At the one-shot HSE06 on r²SCAN+rVV10 orbitals and geometries level, an M-phase (P21/c) Hf0.5Zr0.5O2 (-111) film with 6 layers of metal ions and vacuum on both sides (Hf and Zr in alternate planes, bare, doped with 1 Ge for Hf per 44 Å² cell, dopants in the second cation layer) (remark: the same calculation in r2SCAN+rVV10 missed its lab check) shows a segregation energy from the film's middle (negative if favorable) of -0.031 eV per Ge.